Simulation summary

CoGaNiZn [No. 216] was studied in r²SCAN, where its nearest-neighbour Co–Ga distance equals 2.48 angstrom, its nearest-neighbour Co–Zn distance equals 2.48 angstrom and its nearest-neighbour Ni–Zn distance equals 2.48 angstrom.
Within r²SCAN+rVV10, La4SnAsTe2 [P2/m] is found to have a zz component of the Sn electric-field-gradient tensor in its principal axis system of 1.69 ×10²¹ V/m², an EFG asymmetry (Sn) of 0.24, a zz component of the As electric-field-gradient tensor in its principal axis system of 1.38 ×10²¹ V/m², an EFG asymmetry (As) of 0.86, a magnitude of CQ(As) of 10.4 MHz and a highest ν_NQR(As) of 5.78 MHz.